Calculated properties

zinc-blende AlP, point defect Ge(P), net charge -1 e by HSE06 hybrid DFT -> d_Ge–Al (4 nearest Al) 2.39 Å, spring constant along the Ge–Al axis for each of the 4 nearest Al atoms 8.1 eV/Å²